Crystal  Symmetry  Case  Method  Result
rock-salt lead(II) selenide  No. 225  Hf_Pb center, sublattice concentration 1/16  DFT-r2SCAN  lattice constant a 6.153 Å; mean distance from the doped site to its 6 nearest neighbours 2.736 Å; change in volume per atom -1.219 %
tetragonal RhAg₈  No. 139  -  DFT-PBEsol  lowest optical phonon at the zone centre (negative if imaginary) 98.64 cm⁻¹